Relaxed structures from a DFT study of the reaction AlH3(N(CH3)3)* → AlH3* + N(CH3)3* on Al/Sc-terminated Al3Sc(111) precovered with 5.2 I per nm²

They can include metastable forms and reference structures, such as a clean host or a free molecule. Learned potentials proposed many of the starting structures, and made any amorphous part.

A slab (Al48I6Sc16), relaxed in rev-vdW-DF2 with the first 32 atoms held:
70
Lattice="11.5808 0 0 -5.7904 10.0292 0 0 0 27.5" pbc="T T F"
Sc 0 0 6
Al 2.895 0 6
Sc 5.79 0 6
Al 8.686 0 6
Al -1.448 2.507 6
Al 1.448 2.507 6
Al 4.343 2.507 6
Al 7.238 2.507 6
Sc -2.895 5.015 6
Al 0 5.015 6
Sc 2.895 5.015 6
Al 5.79 5.015 6
Al -4.343 7.522 6
Al -1.448 7.522 6
Al 1.448 7.522 6
Al 4.343 7.522 6
Al 1.448 0.836 8.364
Al 4.343 0.836 8.364
Al 7.238 0.836 8.364
Al 10.133 0.836 8.364
Sc 0 3.343 8.364
Al 2.895 3.343 8.364
Sc 5.79 3.343 8.364
Al 8.686 3.343 8.364
Al -1.448 5.85 8.364
Al 1.448 5.85 8.364
Al 4.343 5.85 8.364
Al 7.238 5.85 8.364
Sc -2.895 8.358 8.364
Al 0 8.358 8.364
Sc 2.895 8.358 8.364
Al 5.79 8.358 8.364
Al -0.017 1.66 10.704
Sc 8.679 1.669 10.745
Al -1.472 4.173 10.704
Al 4.333 4.193 10.69
Al 7.198 4.174 10.731
Al -2.889 6.689 10.703
Al 2.899 6.678 10.691
Al -4.337 9.204 10.706
Al 4.316 9.164 10.736
Al 5.782 1.648 10.791
Sc 2.899 1.697 10.799
Al 1.378 4.143 10.771
Sc 0.017 6.68 10.797
Sc 5.797 6.694 10.842
Al -1.45 9.194 10.828
Al 1.417 9.199 10.79
Sc 2.855 4.997 13.008
Al 1.346 2.421 13.136
Al -1.433 2.531 13.117
Al 4.399 2.611 13.137
Al 7.218 2.553 13.076
Al -0.134 4.981 13.136
Sc 8.633 5.021 13.062
Al 1.556 7.528 13.133
Al -4.219 7.596 13.07
Al 2.912 9.987 13.072
Sc 5.764 9.989 13.066
Al -1.512 7.473 13.182
Al -2.97 10.01 13.176
Al 5.682 4.979 13.273
Al 4.251 7.454 13.265
Sc 5.794 0.006 13.363
I 7.733 1.112 15.527
I 1.525 4.238 15.461
I 3.929 1.103 15.557
I 7.326 5.252 15.627
I -0.019 7.879 15.56
I 5.337 8.727 15.618
